Simulation summary

Compound, Method, Shortest bond from adsorbate C to surface Ir [Å], Longest C-C bond length within the adsorbate [Å], Longest C-H bond length within the adsorbate [Å]
CCHCHCHC adsorbed on Ir(100), rev-vdW-DF2, 1.93, 1.46, 1.10